Computed values

At the r²SCAN level, VAlB (space group Cmcm) shows a magnitude of e²qQ/h at the Al site of 3.36 MHz, a highest NQR transition frequency for Al of 1.01 MHz, a Vzz at the B nucleus of 0.42 ×10²¹ V/m², a B quadrupolar asymmetry parameter ηQ of 0.40, a magnitude of e²qQ/h at the B site of 0.411 MHz and a highest NQR transition frequency for B of 0.211 MHz.
At the r²SCAN level, BiTi3Hf (space group C2/m) shows a magnitude of e²qQ/h at the Bi site of 89.9 MHz and a highest NQR transition frequency for Bi of 14.2 MHz.
At the r²SCAN level, BaGaGe (space group P63/mmc) shows a magnitude of e²qQ/h at the Ge site of 21.8 MHz and a highest NQR transition frequency for Ge of 3.63 MHz.
At the r²SCAN level, BiPtSb (space group P213) shows a magnitude of e²qQ/h at the Sb site of 47.5 MHz and a highest NQR transition frequency for Sb of 14.2 MHz.
According to r²SCAN, Ba2Au4InAl3 (space group P-4m2) has a magnitude of e²qQ/h at the In site of 28.7 MHz and a highest NQR transition frequency for In of 4.78 MHz.
At the r2SCAN+rVV10 level, GaY3S (space group Cmcm) shows a magnitude of e²qQ/h at the S site of 2.98 MHz and a highest NQR transition frequency for S of 1.59 MHz.
According to r2SCAN+rVV10, ReTlKBr6 (space group P-31c) has a magnitude of e²qQ/h at the Br site of 253 MHz and a highest NQR transition frequency for Br of 127 MHz.
At the r2SCAN+rVV10 level, InGeS3 (space group P-31m) shows a magnitude of e²qQ/h at the Ge site of 35.9 MHz, a highest NQR transition frequency for Ge of 5.99 MHz, a Vzz at the S nucleus of 10.8 ×10²¹ V/m², a S quadrupolar asymmetry parameter ηQ of 0.03, a magnitude of e²qQ/h at the S site of 18.1 MHz and a highest NQR transition frequency for S of 9.06 MHz.
At the r2SCAN+rVV10 level, C7H15NO10Zn (space group P-1) shows a magnitude of e²qQ/h at the Zn site of 6.28 MHz and a highest NQR transition frequency for Zn of 1.74 MHz.
At the r²SCAN level, NaZnO3H3 (space group P42bc) shows a magnitude of e²qQ/h at the Zn site of 10.2 MHz and a highest NQR transition frequency for Zn of 2.72 MHz.
At the r2SCAN+rVV10 level, Sr2SbI (space group R-3m) shows a magnitude of e²qQ/h at the Sb site of 75.1 MHz, a highest NQR transition frequency for Sb of 22.5 MHz, a Vzz at the I nucleus of -5.28 ×10²¹ V/m², an I quadrupolar asymmetry parameter ηQ of 0.00, a magnitude of e²qQ/h at the I site of 87.8 MHz and a highest NQR transition frequency for I of 26.3 MHz.
According to r²SCAN, Au3Pd2Mn2 (space group C2/m) has a magnitude of e²qQ/h at the Pd site of 42.1 MHz and a highest NQR transition frequency for Pd of 11.7 MHz.
At the r2SCAN+U level, SrCaCoP2O8 (space group P-1) shows a magnitude of e²qQ/h at the Ca site of 2.36 MHz, a highest NQR transition frequency for Ca of 0.474 MHz, a Vzz at the Co nucleus of -6.84 ×10²¹ V/m², a Co quadrupolar asymmetry parameter ηQ of 0.28, a magnitude of e²qQ/h at the Co site of 69.4 MHz and a highest NQR transition frequency for Co of 14.8 MHz.
According to r²SCAN, AgCuAsS4 (space group I-4) has a magnitude of e²qQ/h at the S site of 31.5 MHz and a highest NQR transition frequency for S of 16.0 MHz.
According to r2SCAN+U+rVV10, VO(SO4)·6H2O (space group P-1) has a magnitude of e²qQ/h at the S site of 1.51 MHz and a highest NQR transition frequency for S of 0.758 MHz.
At the r2SCAN+rVV10 level, Li2CsTeI (space group I4mm) shows a magnitude of e²qQ/h at the I site of 33.2 MHz and a highest NQR transition frequency for I of 9.97 MHz.
According to r²SCAN, Sc4Co2Ru (space group R-3m) has a magnitude of e²qQ/h at the Ru site of 26.9 MHz and a highest NQR transition frequency for Ru of 8.08 MHz.
According to r²SCAN, LaRhZn (space group P-62m) has a magnitude of e²qQ/h at the Zn site of 8.66 MHz and a highest NQR transition frequency for Zn of 2.60 MHz.
At the r²SCAN level, Y2CSb (space group P63/mmc) shows a magnitude of e²qQ/h at the Sb site of 427 MHz and a highest NQR transition frequency for Sb of 128 MHz.
At the r2SCAN+U level, CuMgP2O7 (space group P21/c) shows a magnitude of e²qQ/h at the Mg site of 6.12 MHz and a highest NQR transition frequency for Mg of 1.77 MHz.
According to r²SCAN, Pd8HfMg2 (space group C2/m) has a magnitude of e²qQ/h at the Hf site of 222 MHz and a highest NQR transition frequency for Hf of 44.3 MHz.
At the r²SCAN level, SnCaLiN (space group I4mm) shows a magnitude of e²qQ/h at the N site of 2.78 MHz and a highest NQR transition frequency for N of 2.08 MHz.
According to r²SCAN, GaZn2RuSr (space group P4/mmm) has a magnitude of e²qQ/h at the Zn site of 34.8 MHz, a highest NQR transition frequency for Zn of 10.4 MHz, a Vzz at the Ga nucleus of -18.0 ×10²¹ V/m², a Ga quadrupolar asymmetry parameter ηQ of 0.00, a magnitude of e²qQ/h at the Ga site of 74.3 MHz and a highest NQR transition frequency for Ga of 37.2 MHz.
At the r2SCAN+rVV10 level, BaCaAs (space group I4/mmm) shows a magnitude of e²qQ/h at the Ca site of 0.483 MHz, a highest NQR transition frequency for Ca of 0.098 MHz, a Vzz at the As nucleus of -1.47 ×10²¹ V/m², an As quadrupolar asymmetry parameter ηQ of 0.00, a magnitude of e²qQ/h at the As site of 11.0 MHz and a highest NQR transition frequency for As of 5.52 MHz.